Sn4S5Se2Te (No. 8) | LDA (remark: doubtful: it includes the strain energy of another functional's geometry) | ΔH_f -0.4 eV/atom
Cd8Zn4Se3S5Te4 (No. 1) | PET-MAD-S 1.6 (machine-learned potential) | ΔH_f -0.7 eV/atom
FeB-type TiSi | vdW-DF-C09 (remark: doubtful: it includes the strain energy of another functional's geometry) | ΔH_f -0.8 eV/atom; vs experiment: formation enthalpy = -39.2 kcal/mol (orthorhombic)
α-SnSe (No. 62), 2D sheet, 1-layer slab | PBE (remark: doubtful: it includes the strain energy of another functional's geometry) | ΔH_f -0.4 eV/atom
TiSiC2 (No. 156) | MACE-MPA-0+D3(BJ) (machine-learned potential) | ΔH_f -0.1 eV/atom
TiNiSi2 (Pmmn) | PBE (remark: doubtful: it includes the strain energy of another functional's geometry) | ΔH_f -0.5 eV/atom
K3GaCl6 (No. 225) | WC | ΔH_f -1.9 eV/atom
Mg3ZnSi4O12 (No. 5) | PBE+D3(BJ) (remark: doubtful: it includes the strain energy of another functional's geometry) | ΔH_f -2.5 eV/atom
MnCo2Ni (No. 25) | r²SCAN+rVV10 (remark: doubtful: it includes the strain energy of another functional's geometry) | ΔH_f 0.0 eV/atom
Hf3TiSe8 (C2/m) | PBE+D3(BJ) | ΔH_f -1.3 eV/atom
Th4AsP3Te4 (No. 121) | r2SCAN | ΔH_f -1.3 eV/atom
ScGaAlN3 (No. 156) | PBEsol | ΔH_f -1.2 eV/atom